First-principles data

hexagonal HfZr (P6̄m2, No. 187) was studied in DFT-PBEsol, where its DOS near EF (about ±0.2 eV) equals 0.902 states/eV per atom and its Fermi velocity averaged over the Fermi surface equals 3.057 10⁵ m/s.